Computed values

| Compound | Symmetry | System | Functional | Result |
|---|---|---|---|---|
| tetragonal Ca₁₅EuO₃₂ | I4/mmm | - | PBE0 | calculated density 3.56 g cm⁻³; energy above the convex hull of competing phases 149 meV per atom |
| BiTcO5 | P-1 | - | rev-vdW-DF2 | enthalpy of formation -1.45 eV/atom |
| Sr3Cu3Mn2O4Se3 | Pm | - | DFT-r2SCAN | calculated band gap 0.00 eV |
| trigonal HgMgTe₂ | P3m1 | - | DFT-HSE06 | calculated smallest direct band-gap energy E_g,dir 1.03 eV; calculated fundamental gap including spin–orbit effects 0.74 eV |
| CsAl2Ti4N3 | P-3 | no spin | r²SCAN+rVV10 | V/N 21.3 Å3/atom |
| tetragonal Au₂BeO₄ | P4/nmm | - | DFT-r2SCAN | optical dielectric constant calculated with r2SCAN 6.09 |
| (0001)-oriented hexagonal V₁₄Ge₇C₈ surface | P6̄m2 | - | the study of adsorption in HSE06+D4 (starting from r²SCAN's structures) | E_ads of CO (HSE06+D4) -0.49 eV |
| cubic NaSbTe₂ | Fd3̄m | - | r²SCAN+rVV10 | static dielectric constant ε_0 91.6 |